DFT results

Formula  Theory  Remark  Result
amorphous Al0.46Nb0.24Hf0.22Ta0.08O1.93  r2SCAN with HSE06's shift  a learned potential made the glass  calculated Tauc-plot optical bandgap 4.379 eV; index of refraction at 633 nm 1.980
amorphous Ge0.24Si0.36Te0.4  r2SCAN with HSE06's shift  a learned potential made the glass; this method failed a lab check: Tauc gap, between like materials  calculated Tauc-plot optical bandgap 0.745 eV
amorphous In0.49Sn0.39Si0.12O1.755  r2SCAN with HSE06's shift  a learned potential made the glass  calculated Tauc-plot optical bandgap 2.453 eV; index of refraction at 633 nm 2.014
amorphous Ta0.73Hf0.21Lu0.06O2.335  r2SCAN with HSE06's shift  a learned potential made the glass  calculated Tauc-plot optical bandgap 4.709 eV; index of refraction at 633 nm 2.066
amorphous Ge0.1Sb0.21Te0.59Se0.1  r2SCAN with HSE06's shift  a learned potential made the glass; this method failed a lab check: Tauc gap, between like materials  calculated Tauc-plot optical bandgap 0.648 eV
amorphous Si0.61Bi0.26Ga0.13O1.805  r2SCAN with HSE06's shift  a learned potential made the glass  calculated Tauc-plot optical bandgap 4.220 eV; index of refraction at 633 nm 1.757
amorphous B0.57Ca0.18Si0.16Al0.09O1.49  r2SCAN with HSE06's shift  a learned potential made the glass  calculated Tauc-plot optical bandgap 6.972 eV; index of refraction at 633 nm 1.551
amorphous Ta0.74Te0.26O2.37  r2SCAN with HSE06's shift  a learned potential made the glass  calculated Tauc-plot optical bandgap 4.346 eV; index of refraction at 633 nm 2.118